DFT results

At the DFT-PBEsol level, MoTlO<sub>4</sub> [Cmmm] shows a formation enthalpy of -1.41 eV/atom.

At the RPA@r2SCAN level, Ti<sub>4</sub>AlC<sub>2</sub>Se [P-6m2] shows a formation enthalpy of -0.93 eV/atom.

At the rev-vdW-DF2 level, SAsF<sub>3</sub> [Pnma] (remark: doubtful: it relaxed to a cell whose proportions differ from the given one's by over 8%) shows a formation enthalpy of -0.74 eV/atom.

According to MACE-MPA-0 (machine-learned potential), FeCo<sub>5</sub>Al<sub>2</sub> [I4/mmm] has a formation enthalpy of -0.26 eV/atom.

According to r2SCAN-L, CrS<sub>2</sub> (chromium disulfide) [Fmm2] (remark: doubtful: it includes the strain energy of another functional's geometry) has a formation enthalpy of -0.71 eV/atom.

According to DFT-r2SCAN, Ba2Lu2S5 [Ima2] has a formation enthalpy of -2.34 eV/atom.

According to r2SCAN+rVV10, Co<sub>3</sub>Ag<sub>6</sub>Sn<sub>2</sub>Bi [P3m1] has a formation enthalpy of 0.26 eV/atom.

According to DFT-PBEsol, Nb<sub>10</sub>Pb<sub>7</sub> [P-31m] has a formation enthalpy of 0.26 eV/atom.

At the DFT-HSE06 level, Mg<sub>2</sub>NiGa<sub>3</sub> [R-3m] (remark: doubtful: it includes the strain energy of another functional's geometry) shows a formation enthalpy of -0.24 eV/atom.

According to DFT-HSE06, TaCoNiAl<sub>5</sub> [Pmm2] has a formation enthalpy of -0.30 eV/atom.

According to DFT-r2SCAN, Ca<sub>3</sub>LuNP<sub>2</sub> [Immm] has a formation enthalpy of -1.45 eV/atom.

According to SevenNet-0 (machine-learned potential), B<sub>7</sub>NP<sub>3</sub>As<sub>3</sub> [R3m] has a formation enthalpy of -0.10 eV/atom.